First-principles data

## orthorhombic Zn5Ba4As4O3 (space group Pmna), (100) face
r²SCAN results
remark: may be polar
surface formation energy: 0.7 J/m²

## triclinic Ta2La9PoO21 (space group P1)
r2SCANh results
E_form: -3.4 eV atom⁻¹

## orthorhombic Nb4Bi2O13 (space group Cmc2_1)
r2SCAN+rVV10 results
calculated band gap Eg: 2.5 eV

## monoclinic AlGaO3 (space group C2/c)
HSE06 results
net spin moment: 0.0 μB per atom

## cubic Ni2Y2O7 (space group Fd-3m)
r2SCAN+U+rVV10 results
elastic shear modulus: 118 GPa
Young's modulus of elasticity: 299 GPa

## LiSr2Mg2ScN4 (space group P21/m)
r²SCAN results
density: 3.80 g/cc
energy relative to competing phases: 32 meV atom⁻¹
E_coh: 4.20 eV atom⁻¹

## tetragonal Ga2Ir2La (space group P4/nmm), (112) face
r²SCAN results
work function: 4.0 eV

## Cd3B4O9 (space group Cmm2)
HSE06 results
net spin moment: 0.0 μB per atom

## Ca7Ta8O27 (space group R3m)
HSE06 results
calculated band gap Eg: 3.0 eV

## trigonal Bi2TeS2 (space group P321)
rev-vdW-DF2 results
E_form: -0.3 eV atom⁻¹

## orthorhombic rhodium vanadate (space group Cmcm), element: Li
HSE06 results
average binding energy Eb of Li inserted into the lattice voids: 2.35 eV
V_avg for Li intercalation: 2.35 V
volumetric strain ΔV/V0 due to filling with Li: 10.9 %
ΔE vs. competing phases (Li-filled host): 91 meV atom⁻¹
calculated electronic band gap with the voids filled by Li atoms: 2.15 eV

## Li5W3O11(OH) (space group P-1)
r²SCAN results
E_form: -2.3 eV atom⁻¹

## trigonal In2C3N6 (space group P-31c)
r²SCAN results
E_form: 0.4 eV atom⁻¹

## orthorhombic AlMgCu2LiTe4 (space group Pnma)
HSE06 results
calculated band gap Eg: 1.9 eV

## Bi12RhTa2ReO28 (space group P1)
HSE06 results
calculated minimum vertical gap between the valence and conduction bands: 2.07 eV
density: 9.10 g/cc
energy relative to competing phases: 36 meV atom⁻¹

## monoclinic Ge2Si5H2 (space group Cm)
r2SCAN+D4 results
cell volume per atom: 21 Å³/atom

## YHfF7 (space group P21), (001) surface
r²SCAN results
E_vac − E_VBM: 10.5 eV

## cubic ordered CoRhGa1.5Al0.5 (space group Pn-3m), hydrogen interstitial defect
r²SCAN results
interstitial hydrogen binding energy: -0.96 eV
relaxation volume Ω_rel of an interstitial hydrogen atom: 4.6 Å^3
change in total magnetization of the cell upon insertion of one H atom: 0.09 Bohr magnetons

## stannite GaZn2CuSe4
HSE06 results
net spin moment: 0.0 μB per atom

## triclinic CrIn28Mg3N32 (space group P1)
r²SCAN results
density: 6.47 g/cc
energy relative to competing phases: 34 meV atom⁻¹
E_coh: 3.74 eV atom⁻¹

## Na4Pt7Ga6 (space group Im-3m), compare: mixture
BEEF-vdW results
formation energy calculated with the BEEF-vdW functional: -0.513 eV atom⁻¹
formation energy uncertainty from the BEEF-vdW ensemble: 0.099 eV atom⁻¹
spread of ΔE = E − E(competing-phase mixture): 52 meV atom⁻¹
ensemble fraction with E < E(competing-phase mixture): 25 %

## Li2HgIn2S5 (space group Cm), S vacancy
the study of a defect in HSE06 (with r2SCAN's lattice and size correction) results
donor level below the CBM (HSE06): 1.22 eV
ΔE between deepest V_anion level and nearest band edge (HSE06): 0.97 eV

## tetragonal Al2Cu2Ru (space group I4/mmm)
r²SCAN results
bulk modulus K: 172 GPa

## monoclinic BiCsO2 (space group C2/c), (010) face
r2SCAN+rVV10 results
surface formation energy: 0.2 J/m²